Calculated properties

| compound | space group | method | exfoliation energy without the dispersion term [meV/Å²] |
|---|---|---|---|
| Mn2CaSi4O12 | P-1 | r2SCAN+U+rVV10 | 3.5 |